the (010) monoclinic BiCuBaSe3 surface (P21/m, #11) (slab thickness = 8.3 Å) was studied in HSE06, where its specific surface energy equals 0.39 J/m2. Within HISS, the (110) surface of MgHfZrPd (P4mm) (6.9 Å film) (remark: doubtful: it includes the strain energy of another functional's geometry) is found to have a specific surface energy of 1.73 J/m2. The (110) surface of MnRhCoZn (F-43m) (4.1 Å film) was studied in HSE06 (remark: doubtful: it includes the strain energy of another functional's geometry), where its specific surface energy equals 1.19 J/m2. the (311) cubic BaB6 surface (Pm-3m, #221) (slab thickness = 6.4 Å) was studied in r2SCAN, where its specific surface energy equals 2.34 J/m2.